DFT results

formula & symmetry & case & method & remark & substitution energy [eV] \\
\hline
hexagonal delafossite CuO$_{2}$Sc & - & Mn dopant on a Sc site, 1 in 8 & WC & doubtful: it includes the strain energy of another functional's geometry & 5.2 \\
NiGa$_{2}$O$_{4}$ (nickel gallium oxide) & No. 74 & P dopant on an O site (next to 3 Ga and 1 Ni), 1 in 16 & WC & not the ground state; doubtful: it includes the strain energy of another functional's geometry & 5.4 \\
FeIr2Pt & I-4m2 & Ru substituting for Fe, 1 in 8 & r2SCAN+rVV10 & doubtful: it includes the strain energy of another functional's geometry & 0.6 \\
O$_{2}$Si & No. 122 & Mg dopant on a Si site, 1 in 16 & r2SCAN meta-GGA & doubtful & 7.4 \\
cubic spinel Ga$_{2}$O$_{4}$Zn & - & Ge dopant on a Zn site, 1 in 4 & r2SCAN meta-GGA & - & 3.1 \\
YRh$_{2}$NiB (yttrium rhodium nickel boride) & No. 10 & Cu dopant on a Ni site, 1 in 6 & r2SCAN meta-GGA & doubtful: it includes the strain energy of another functional's geometry & 0.8 \\
Ca-Ni-Ga compound Ca$_{3}$Ni$_{3}$Ga$_{8}$ & No. 2 & Si dopant on a Ga site (7-fold site), 1 in 16 & r2SCAN+rVV10 & - & 0.1 \\
TaNiSi & R-3m & Zn substituting for Si, 1 in 8 & HSE06 hybrid DFT & doubtful: it includes the strain energy of another functional's geometry & 1.2 \\
ClNU & No. 129 & La dopant on a U site, 1 in 8 & GGA-PBEsol & - & -1.6 \\
Pt3Ag2 & P1 & Pb substituting for Ag (site 3 of 4), 1 in 12 & MS-B86bl & doubtful: it includes the strain energy of another functional's geometry & -0.1 \\
MgCu2GeTe4 & I-42m & Cd substituting for Cu, 1 in 8 & r2SCAN+D3(BJ)-ATM & - & 0.0 \\
Bi$_{4}$Ta$_{2}$O$_{11}$ (bismuth tantalum oxide) & No. 2 & Zn dopant on a Bi site (site 3 of 4), 1 in 8 & optB88-vdW & doubtful: it includes the strain energy of another functional's geometry & 1.3 \\
Ta-W-Mo-Co compound TaWMoCo$_{9}$ & No. 160 & Nb dopant on a Ta site, 1 in 4 & r2SCAN meta-GGA & - & 0.3 \\
Mg-Ir-Zn-Ga compound Mg$_{3}$Ir$_{3}$ZnGa$_{2}$ & No. 189 & Pt dopant on an Ir site, 1 in 9 & DFT-LDA & doubtful: it includes the strain energy of another functional's geometry & -0.6 \\
Mo$_{3}$S$_{7}$SeTa & No. 156 & P dopant on a Se site, 1 in 4 & PET-OMAD-S (machine-learned potential) & doubtful: it includes the strain energy of another functional's geometry & 0.9 \\
AlB2-type B$_{2}$Sc & - & F dopant on a B site, 1 in 16 & GGA-PBEsol & - & 0.2 \\
Sc$_{3}$GaO (scandium gallium oxide) & No. 194 & Al dopant on a Ga site, 1 in 6 & HSE06 hybrid DFT & - & 0.3 \\
SrLaCuTe$_{3}$ (strontium lanthanum copper telluride) & No. 63 & Zn dopant on a Cu site, 1 in 6 & DFT-LDA & doubtful: it includes the strain energy of another functional's geometry & 0.3 \\
Pt$_{2}$Se$_{3}$Te$_{3}$Ti & No. 156 & Sb dopant on a Te site (site 1 of 3), 1 in 12 & PET-OMat-S (machine-learned potential) & doubtful: it includes the strain energy of another functional's geometry & 0.3 \\
GeSiC & I-4m2 & P substituting for Si, 1 in 10 & r2SCAN meta-GGA & - & 1.1 \\
GeKTe$_{3}$ & No. 2 & Rb dopant on a K site, 1 in 6 & TM & doubtful: it includes the strain energy of another functional's geometry & -0.1 \\
Fe-Pd compound FePd$_{3}$ & No. 194 & Mo dopant on a Fe site, 1 in 6 & PET-OMat-S (machine-learned potential) & - & 0.1 \\
NiCo$_{2}$Se$_{4}$ (nickel cobalt selenide) & No. 141 & Sb dopant on a Se site, 1 in 16 & N12 & doubtful: it includes the strain energy of another functional's geometry & 0.5 \\
Ni-In compound Ni$_{3}$In & No. 194 & Cu dopant on a Ni site, 1 in 18 & SevenNet-l3i5 (machine-learned potential) & - & 0.1 \\
FrTl$_{3}$I$_{4}$ (francium thallium iodide) & No. 65 & Pb dopant on a Tl site (site 1 of 2), 1 in 12 & HSE06 hybrid DFT & - & 1.9 \\
M-GdNbO$_{4}$ & - & Ti dopant on a Gd site, 1 in 4 & SevenNet-0 (machine-learned potential) & - & 3.3 \\
Mg$_{3}$Si$_{2}$ (magnesium silicide) & No. 127 & Ge dopant on a Si site, 1 in 16 & WC & doubtful: it includes the strain energy of another functional's geometry & -0.2 \\
Sr-Pt-Zn compound Sr$_{2}$PtZn$_{7}$ & No. 21 & Al dopant on a Zn site (site 4 of 5), 1 in 21 & GGA-PBEsol & doubtful & 0.0 \\
FIrS & - & Pb dopant on an Ir site in a sheet, 1 in 12 & r2SCAN+rVV10 & - & -0.3 \\
In4AlN5 & I-4m2 & O substituting for N (site 3 of 3), 1 in 25 & GGA-PBEsol & - & -2.4 \\
NbSbSi & No. 129 & Bi dopant on a Sb site, 1 in 8 & r2SCAN+rVV10 & doubtful: it includes the strain energy of another functional's geometry & 0.8 \\
BaSrAgSb (barium strontium silver antimonide) & No. 216 & Bi dopant on a Sb site, 1 in 8 & DFT-LDA & doubtful: it includes the strain energy of another functional's geometry & 0.2 \\